Al(CH3)2Cl adsorbed on Al/Ru-terminated RuAl(110) by rev-vdW-DF2 (remark: some starts fell apart, so it may be short-lived) => aluminum–chlorine bond length in the adsorbate 2.25 Å